At the r²SCAN+SOC level, Be3HgS3Se (R3m) (remark: doubtful: it includes the strain energy of another functional's geometry) shows a formation energy of -0.82 eV/atom.
At the LDA level, orthorhombic SiGe5 (Imm2, No. 44) shows a formation energy of 0.01 eV/atom.
According to GGA-PBEsol, cubic AlInPd2 (Fm-3m, No. 225) has a formation energy of -0.66 eV/atom.
At the HSE level, Sn6SSe3Te2 (Pmm2) (remark: doubtful: it includes the strain energy of another functional's geometry) shows a formation energy of -0.32 eV/atom.